formula, space group, theory, G-modulus [GPa], Young's modulus E [GPa]
ordered Cd0.5Zn0.5Se0.5S0.5, Pca2_1, r²SCAN+rVV10, 22, 59